Calculated properties

amorphous phase of InGaZnO$_{4}$ (270 K/ps quench), O atom (bonded to 2 Ga and 1 Zn at 1.81 to 1.97 Å), defect-free quenched configuration #4 / LAK on r2SCAN geometries (remark: such values missed their lab check; a learned potential made the glass) / ¹⁷O quadrupole coupling constant (C_Q): 5.21 MHz